Crystal & Symmetry & Case & Method & Remark & Result \\
\hline
trigonal Al2GaP3 & P3m1 & - & PET-MAD-S 1.6 (machine-learned potential) & - & elastic constant C44 42.11 GPa \\
monoclinic WHfO4 & P21/c & uniaxial strain ∥ [010]: -1% & DFT-LDA & - & unit cell dimension a 5.686 Å; lattice parameter b 4.758 Å; c lattice constant 5.728 Å; crystal density 10.21 g/cm^3; mean NN distance 1.995 Å; d_min(Hf–first shell) 2.033 Å \\
rhombohedral Sr2NCl & R-3m & (0001) biaxial strain, ε = -4.5% & PET-MAD-S 1.6 (machine-learned potential) & - & wavenumber of the lowest-lying optical phonon at the Brillouin zone centre (negative if imaginary) 113.0 cm-1 \\
hexagonal BiLi3 & P63/mmc & uniaxial strain ∥ [11-20]: +2.4% & GGA-PBEsol & doubtful & static relative permittivity 14.5 \\